Calculated properties

We ran r²SCAN on Sr2Zn3 (Immm) and found that its atomic volume is 28.9 Å^3/atom.
We ran r2SCAN+rVV10 on the (102) surface plane of emplectite (BiCuS2) and found that its surface energy per unit area is 0.54 J/m^2.
When Na2Zn3SnAs4 (Cm) is calculated with r²SCAN, the mass density is 4.87 g/cm³, the energy relative to competing phases is 19 meV/atom and the crystal binding energy relative to isolated atoms is 2.54 eV atom⁻¹.
When interstitial Na in Ca4Ta2O9 (P-3c1) is calculated with the study of a defect (r2SCAN, against HSE06's band edges, with one trapped carrier's self-interaction removed), the defect formation energy at mid-gap under the most favorable growth conditions is 0.55 eV and the E_f(Na_i) at EF = E_VBM + Eg/2 with μ_Na at its elemental value is 0.20 eV.
When Ti6N (P-31c) is calculated with r²SCAN, the magnetic moment per atom is 0.00 Bohr magnetons per atom.
We ran r²SCAN on Pt2GeBi3 (Pm) and found that its bulk modulus K is 95 GPa.
When Zn2GaV3O11 (P-1) is calculated with r²SCAN, the calculated Eg is 2.88 eV.
We ran r²SCAN on the (11-1) Ag8Cd15Ga8SnS32 surface (P1) and found that its surface energy per unit area is 0.37 J/m^2.
We ran PBE0 on Ca7PbZr8(BO3)16 (R-3) and found that its calculated Eg is 6.22 eV.
When Pr2N (R-3m) is calculated with r²SCAN, the bulk modulus K is 58 GPa.
We ran r2SCAN+rVV10 on Ti5In2Al (I4/mmm) and found that its atomic volume is 17.8 Å^3/atom.
We ran r2SCAN+rVV10 on the (10-11) surface of Ca4CoO6 (R-3c) and found that its surface energy per unit area is 1.53 J/m^2.